Computed values

crystal & symmetry & functional & result \\
\hline
BaHf(BO3)2 & R-3 & r2SCAN meta-GGA & elastic constant C11 254 GPa; elastic constant C12 74.7 GPa; elastic constant C13 69.5 GPa; elastic constant C33 88.8 GPa; elastic constant C44 24.8 GPa; elastic constant C14 11.9 GPa \\
PuNbO4 & C2/c, no. 15 & r2SCAN+U & main component Vzz of the EFG tensor at Nb -10.0 ×10²¹ V/m²; η of the EFG at Nb 0.11; size of the Nb NMR quadrupolar coupling CQ 77.4 MHz; frequency of the uppermost Nb NQR line 12.9 MHz \\